formula; case; theory; remark; initial-state indium 1s core-electron binding energy minus its mean value in the film without defects [eV]; In 1s binding energy shift in the initial-state approximation, relative to the same atom without the defect [eV]
amorphous indium-zinc oxide (1:2 In:Zn); "In atom (bonded to 3 O and 2 H; to 5 O without the defect; 1.82 Å from the defect) at an O vacancy with two H 4.3 Å away (charge 0; as two H on metals; the missing O was bonded to 4 In; the metals nearest to the vacant site are In at 2.2 Å, In at 2.7 Å, In at 2.7 Å, In at 2.9 Å and Zn at 3.0 Å)"; r2SCAN; "not checked against measurements; a learned potential made the glass; includes a lasting rearrangement of the glass; with the core hole its sign may differ"; 0.41; 0.17